Computed values

| crystal | space group | system | method | remark | largest local magnetic moment (spin contribution) [Bohr magnetons] |
|---|---|---|---|---|---|
| WMoO6 | P4mm | neutral molybdenum monovacancy, 32 atoms per supercell | PBE | doubtful | 2.000 |
| ZrFe2PbO6 | R3 | - | PBEsol+U | not the ground state | 4.254 |
| NbCrO4 | I-4m2 | - | r2SCAN | - | 2.851 |
| CsVAs2Te7 | C2 | (100) surface, 10.6 Å film | AM05 | - | 1.411 |
| Fe3GaO6 | R3 | - | PBE+U | - | 4.249 |
| tetragonal ErLiO2(001) surface | - | 5.2 Å thick | PBE | - | 2.849 |
| BiTeI | P3m1 | neutral iodine-on-tellurium antisite defect, 27 atoms per supercell | HSE06 | - | 0.043 |
| chalcopyrite MgSiAs2 | I-42d | neutral Mg-on-Si antisite, 32-atom cell | LAK | - | 0.150 |